Task: estimate the PBE+D3(BJ) result for monoclinic vanadium(II) chloride (VCl2) (space group C2/m) ((001) biaxial strain, ε = -3%).
Answer: maximum atom-resolved spin moment 2.414 μB, E(ε) − E(0) 9.923 meV/atom and average of the two in-plane principal stresses (tension taken as positive) -2.555 GPa